DFT results

Calculations on NiIr (space group Pm3̄m) (at the lattice parameters of IrAl) with PBEsol yield a density of states within about 0.2 eV of the Fermi level of 1.408 states/eV per atom, a mean Fermi velocity of 3.509 10⁵ m/s and a largest spin moment on one atom of 0.000 μB.
Calculations on Nb₂TaTi (space group Fm3̄m) with PBEsol yield a bulk modulus of 169 GPa.